Simulation summary

Formula & Symmetry & System & Method & Remark & Result \\
\hline
loss of one H from SiH2OC(CH3)(CHC(CH3)(O))* to form SiHOC(CH3)(CHC(CH3)(O))* and H* on platinum (111) & - & - & RPBE//rev-vdW-DF2 & the saddle is mainly another motion than the bond's breaking & transition-state energy relative to the adsorbed reactant 0.13 eV \\
(100)-oriented freestanding β-Ga2O3 (C2/m) film 6 cation layers thick & - & hkl in the 12.2 × 3.0 × 5.8 Å setting, 2×1 supercell, unpassivated, 2 Zn-substituted Ga sites and 1 O vacancy per 35 Å² cell, dopants in the first cation layer from the surface & PBEsol on r2SCAN+rVV10 geometries & the same calculation in r2SCAN+rVV10 missed its lab check & E_seg (vs. film center, < 0 favorable) -0.403 eV per Zn \\
Al3V & I4/mmm, tetragonal & oxygen interstitial defect adjacent to a missing vanadium atom, Strukturbericht D0_22 & r2SCAN & - & defect relaxation volume (256-site supercell) 2.1 Å³; shortest defect–Al distance 1.97 angstrom; distance from the O defect atom to the center of the vacant site 1.51 angstrom \\
[NiBr2(H2O)4]⁰(aq) & - & S = 1 state in an octahedral environment & B3LYP-D4/C-PCM with no outer waters & - & O–H bond length of the H with the most positive partial charge 0.972 angstrom; E_ZPE 262.0 kJ mol⁻¹; number of atoms directly bonded to the nickel atom 6 \\
monoclinic ZrO2 & P21/c & Ca on Zr's site next to Cl on O's site, charge -1, on the O site with 3 Zr at 2.05 to 2.16 Å, atom: Cl with 4 Zr at 2.43 to 3.25 Å, 9 O at 2.62 to 3.03 Å and 1 Ca at 2.66 Å, part of the defect & r2SCAN & - & Cl Bader charge q (ground state) -0.70 e \\
SnS2-supported ZrSSe layer (Se-Zr-S bottom to top) in AbC CbA registry & - & site letters run upward, cations lowercase and anions uppercase, layers constrained to equal in-plane lattice constants & r2SCAN+rVV10 & not checked against measurements & ΔE vs. AbC AcB stacking 66.55 meV per unit cell; interlayer separation measured between the facing planes of atoms 3.729 angstrom; electrostatic potential of the top vacuum region relative to the bottom one -37.0 mV \\
the aqueous cleavage of the Si-Br bond of Si(SiH3)3-Br (a cluster model of silicon after a halogen's etch) by OH⁻ & - & 1 further explicit water, etchant at 1 mol/L, direct path with no adduct & DLPNO-CCSD(T)/CBS//B3LYP-D4 plus ωB97M-V/SMD solvation & this method missed its lab check; with so few waters the separated reactants lie too high, so the etchant seems too reactive & free energy of the pre-reaction complex with respect to the isolated reactants at 25 °C 32.9 kJ mol⁻¹; free energy of the product complex with respect to the isolated reactants at 25 °C -114.2 kJ mol⁻¹ \\
(100)-oriented molybdenum with 5.1 × 10¹⁴ chlorine atoms/cm² added to its bare surface & - & recoil ejection of Cl from the surface, 0.79 nm² slab at 0 K, outermost Cl launched along the outward normal, 2 bonds to substrate Mo & r2SCAN & - & mean length of its Cl–Mo bonds with the surface prior to the kick 2.49 angstrom; QTAIM charge of the kicked Cl atom prior to the kick -0.59 e; mean Bader charge ⟨q_Mo⟩ of its bonding partners before the recoil 0.24 e \\
Si3N4 on the polar faces of GaN & - & N atom (bonded to 1 H at 1.02 Å and 3 Ga at 1.93 to 1.95 Å; bonded to the added H; 0.9 Å into the GaN from the interface at the N face (000-1) of GaN) at interstitial H (charge +1; 0.2 Å into the amorphous Si3N4 from the interface at the N face (000-1) of GaN) in a stack & PBEsol ΔSCF on HSE06 geometries & atoms' shifts narrowly missed their lab check; one small model of the interface & N 1s core-level shift (CLS) referenced to the same atom in the defect-free cell 2.41 eV; ΔE_B^initial(N 1s) vs. the same atom without the defect 1.95 eV; ΔE_B^final(N 1s), screening term only, vs. the same atom without the defect 0.46 eV \\
RuTi & Pm-3m, cubic & vacancy-mediated migration of palladium, Ti-substitutional, in a pair with V_Ti, rich limits at Δμ_i = 0 or zero vacancy formation energy, whichever is reached first, without other compounds & r2SCAN & this method missed its lab check; may not be converged with the cell's size; an upper bound; diffusion in real samples may be far faster & diffusion activation energy at the equilibrium vacancy concentration under Ru-rich conditions 4.99 eV; diffusion activation energy at the equilibrium vacancy concentration under Ti-rich conditions 6.69 eV \\
bare monoclinic HfO2(-111) & - & reaction N2H4 → NHNH2* + H* (dissociative adsorption), 1.31 nm² cell & HSE06-D3(BJ)//r2SCAN+rVV10 & - & theoretical energy gap of the unreacted thin slab including surface states 5.62 eV; E_HOMO − E_vac of the slab before the reaction step -7.55 eV; slab ε_LUMO referenced to the vacuum level (before reaction) -1.94 eV; theoretical thin-slab band gap including surface states at the transition state 5.52 eV; theoretical band gap E_g of the thin slab with its surface states in the product-adsorbed configuration 5.37 eV \\
unmodified niobium (110) & - & ordered monolayer of the phosphonic acid C12H27O3P (R-PO(OH)2 → RPO3H* + ½ H2, R = dodecyl), 5.21 molecules per square nanometre, with 2 in the computational cell & BEEF-vdW on rev-vdW-DF2 geometries & this kind of calculation missed its lab check; such changes were mostly too negative & WF shift vs. uncoated substrate -2.27 eV \\
GaN(0001), with OH on three in four of the top Ga atoms and H2O on the rest, after adsorbing 1.0 HF per nm² & - & removal of one surface atom as NH3(g), 1.05 nm² cell & rev-vdW-DF2//r2SCAN+rVV10 & not checked against measurements; a rebuilt layer, which a real surface needn't reach; an upper bound; the polar slab has an unscreened field; the starting surface has a lower form & E_removal (easiest site found, any ligands from the surface) 1.12 eV \\
InAl3P4 & P-43m, cubic & tantalum interstitial defect, alloy with ordered site occupancies & r2SCAN & - & Bader charge of the Ta atom in charge state +4 1.45 e; Bader charge of the Ta atom in charge state +2 0.90 e; Bader charge of the Ta atom in charge state +1 0.66 e; Bader charge of the Ta atom in charge state 0 0.39 e; Bader charge of the Ta atom in charge state -1 0.14 e \\
single P adatom on the Re(0001) surface & - & - & r2SCAN+rVV10 & not checked against measurements & adsorption energy relative to the free atom (negative = bound) -5.431 eV \\
hexagonal BN & - & missing boron atom, spin-polarized, total moment 1 μB at charge state -2 and 0 μB at charge state -3, not the lowest-energy structure but a metastable one at charge state -3 & r2SCAN & an unsure charge correction; such values missed their lab check & relaxation energy in charge state -2, from the equilibrium geometry of charge state -3 0.67 eV; Huang–Rhys factor for lattice relaxation after the charge-state change -3 → -2, evaluated in charge state -2 19; effective phonon frequency ħΩ for charge state -2 in the -2/-3 configuration coordinate diagram 29 meV; relaxation energy in charge state -3, from the equilibrium geometry of charge state -2 0.54 eV; Huang–Rhys factor for lattice relaxation after the charge-state change -2 → -3, evaluated in charge state -3 16; effective phonon frequency ħΩ for charge state -3 in the -2/-3 configuration coordinate diagram 28 meV \\
amorphous In-Ga-Zn oxide (In:Ga:Zn = 2:1:3) & - & O atom (bonded to 4 Zn; 3.12 Å from the defect) at an O vacancy (charge 0; the missing O was bonded to 1 In, 1 Ga and 2 Zn; nearest metals Zn at 1.6 Å, Zn at 1.6 Å, In at 2.0 Å, Ga at 2.3 Å and Zn at 3.3 Å) & r2SCAN & not checked against measurements; a learned potential made the glass; with the core hole its sign may differ & O 1s XPS binding energy shift (initial-state approximation) referenced to the mean of all O sites in the defect-free film -0.18 eV; change in the atom's initial-state O 1s binding energy on introducing the defect 0.24 eV \\
gas-phase ligand-exchange reaction MoH(O)2Br + BH3 → MoH2(O)2 + BH2Br & - & - & collision-limit rate theory on PBE0-D3(BJ)//ωB97X-D3(BJ) & not checked against measurements; no saddle was found, and the real rate may be far lower; the pair may be trapped as a complex & log10 of an upper limit on the rate constant (cm³ molecule⁻¹ s⁻¹) at 100 °C in the high-pressure limit -18.1; log10 of an upper limit on the rate constant (cm³ molecule⁻¹ s⁻¹) at 200 °C in the high-pressure limit -16.2; log10 of an upper limit on the rate constant (cm³ molecule⁻¹ s⁻¹) at 300 °C in the high-pressure limit -14.9; log10 of an upper limit on the rate constant (cm³ molecule⁻¹ s⁻¹) at 400 °C in the high-pressure limit -14.0 \\
one Pb atom on free-standing monolayer 1H-WSe2 with a vacancy of one W and three of its Se neighbours (cut from the upper face) & - & at its deepest site & r2SCAN+rVV10 & - & Δz from the sheet mid-plane (positive upward) 0.97 angstrom; Bader charge of Pb 0.46 e; Hirshfeld spin population of Pb, N↑ − N↓ 0.00 Bohr magnetons; net magnetic moment (spin) 0.0 Bohr magnetons; shortest Pb-Se distance 3.03 angstrom; shortest Pb-W distance 3.10 angstrom \\
NbH3Cl2 + SiH4 → NbH4Cl + SiH3Cl TS (ligand exchange, gas phase) & - & on the singlet surface & ωB97X-D3(BJ) & - & magnitude of the imaginary wavenumber 286 1/cm; Nb···Si separation in the additional bonding contact between the reactants 2.65 angstrom; Mayer bond order of the additional Nb–Si bond between the two reactants 0.44; Nb···H separation in the additional bonding contact between the reactants 2.08 angstrom; Mayer bond order of the additional Nb–H bond between the two reactants 0.21; q_Hirshfeld (first reactant fragment) -0.10 e \\
rutile GeO2 & P4_2/mnm, tetragonal & diffusion of interstitial platinum, path: the lowest for long-range travel along one line, charge +2 & HSE06 & not checked against measurements & diffusion barrier 1.51 eV; migration volume ΔV_m = ∂E_m/∂P 1.4 Å³; strain derivative of the migration barrier for biaxial strain in the (001) plane (tensile positive) -329 meV/%; strain derivative of the migration barrier for uniaxial stress along [100] (tensile strain positive) -90 meV/% \\
a regular Zr-O bond near the interface of orthorhombic Hf0.5Zr0.5O2(100) on amorphous SiO2 & - & 0.6 Å into the orthorhombic Hf0.5Zr0.5O2 from interface 1, total charge 0, reaction: Zr-O + H2 → Zr-H + H-O & r2SCAN+rVV10 + transition-state theory with a kT/h prefactor & one path at one site in one model; not checked against measurements & log10 of the ZPE-corrected forward rate constant in s⁻¹ at 125 °C -8.7; log10 of the ZPE-corrected forward rate constant in s⁻¹ at 400 °C 0.4; zero-point-corrected log10 of the reverse reaction rate in s⁻¹ at 125 °C 4.2; zero-point-corrected log10 of the reverse reaction rate in s⁻¹ at 400 °C 8.0 \\
WSi2 & I4/mmm, tetragonal & V_W-V_Si divacancy & r2SCAN & this method missed its lab check on diffusion in compounds; a lower path may exist; uses lower magnetic states in which it wasn't relaxed & migration barrier perpendicular to the c axis 4.42 eV; in-plane (basal) migration barrier E_m (reference: lowest metastable intermediate on the path) 4.05 eV; migration energy E_m (∥ c) 5.80 eV \\
MgZn3Se4 & P-43m, cubic & substitutional iron on the magnesium site, alloy with ordered site occupancies & r2SCAN with HSE06 band edges & a charge may not be stable; this method missed its lab check & lowest stable net charge -1 e \\
Ta(110) (clean surface) & - & N atom (in C2H6N; bonded to 2 C, and to 2 Ta of the surface) of the adsorbed product of the step Ti(NMe2)4 → Ti(NMe2)3* + NMe2*, coverage = 0.81/nm2 & r2SCAN ΔSCF on r2SCAN+rVV10 geometries & not checked against measurements; the product may have lower forms & N 1s binding energy shift with respect to N bound to 2 C and one Ti in gas-phase TDMAT (work function of the adsorbate-free surface added) 0.63 eV; initial-state part of the N 1s shift (relative to N bonded to 2 C and Ti in gaseous Ti(NMe2)4, after adding the adsorbate-free surface's work function) 2.65 eV; final-state (screening) part of the N 1s shift (relative to N bonded to 2 C and Ti in gaseous Ti(NMe2)4, after adding the adsorbate-free surface's work function) -2.02 eV \\
gaseous MoO2H(iPr-amd) & - & name: (N,N'-diisopropylacetamidinato)hydridodioxomolybdenum & ωB97X-D3(BJ) & - & centre-to-ligand Mo–O distance 1.680 angstrom; centre-to-ligand Mo–H distance 1.698 angstrom; smallest molybdenum–nitrogen internuclear separation (central atom to ligand) 2.090 angstrom; longest Mo–N distance from the central atom to a ligand 2.158 angstrom; narrowest H–Mo–N angle 74 deg; largest angle subtended at Mo by H and N 135 deg \\
LiF(100) & - & reaction Li(PEt3)* + F* → Li vacancy + LiF(PEt3)(g) at a top Li atom (originally bonded to 5 F), 1.18 nm^2 surface supercell & ωB97M-V//r2SCAN+rVV10 & not checked against measurements & desorption energy of the volatile etch product 3.88 eV \\
reaction Ti(N(CH3)2)4* → Ti(CH3NCH2)(N(CH3)2)3* + H* on Si/Ti-terminated Ti5Si3(0001) & - & - & r2SCAN+rVV10//rev-vdW-DF2 & the same calculation in rev-vdW-DF2 missed its lab check; run without spin, with rev-vdW-DF2's change with spin added; the program warned about an electronic state & transition-state energy relative to the adsorbed reactant 0.72 eV; E_TS relative to the gas-phase reactant -2.87 eV \\
AlN & - & substitutional oxygen on the nitrogen site adjacent to substitutional zirconium on the aluminum site, charge 0, spin 1, about Cs symmetry, nucleus: Al with 4 N at 1.87 to 1.91 Å, 2.9 Å from the atom with the most spin, mean of 2 alike & DD-PBE0 on HSE06 geometries & the ground state is unsure; the isotropic part lacks core polarization & ²⁷Al isotropic hyperfine coupling constant 6.53 MHz; axial part b of the aluminum-27 hyperfine interaction (A∥ = A_iso + 2b) 0.69 MHz \\
cassiterite (SnO2) & - & substitutional tantalum on the tin site adjacent to substitutional zinc on the tin site, charge +1, spin 1, about C1 symmetry, nucleus: Sn with 6 O at 2.03 to 2.07 Å, 4.7 Å from the atom with the most spin & PBEsol on HSE06 geometries & not a gapped ground state in this method & spin density integrated over the atom's Voronoi cell -0.001 electrons \\
gaseous GeMe3Cl & - & name: chlorotrimethylgermane & G0W0@ωB97X-D3(BJ)//ωB97X-D3(BJ) & - & IE of occupied level 1, numbered from the top with degenerate levels merged 10.6 eV; IE of occupied level 2, numbered from the top with degenerate levels merged 11.9 eV; IE of occupied level 3, numbered from the top with degenerate levels merged 14.3 eV; IE of occupied level 4, numbered from the top with degenerate levels merged 14.8 eV; IE of occupied level 5, numbered from the top with degenerate levels merged 16.6 eV \\
alpha-Al2O3 & R-3c, rhombohedral & substitutional calcium on the aluminum site, charge 0, spin 1/2, about C1 symmetry, nucleus: O with 4 Al at 1.87 to 2.15 Å and 1 O at 2.12 Å, 2.12 Å from the atom with the most spin & HSE06 & - & isotropic ¹⁷O HFCC -60.7 MHz; axial component of the ¹⁷O hyperfine tensor, (A∥ − A_iso)/2 -75.4 MHz; quadrupolar coupling constant χ of oxygen-17 -7.80 MHz; quadrupolar asymmetry parameter η_Q 0.44; spin density integrated over the atom's Voronoi cell 0.456 electrons; site-projected net spin of s character (PAW sphere) 0.011 electrons \\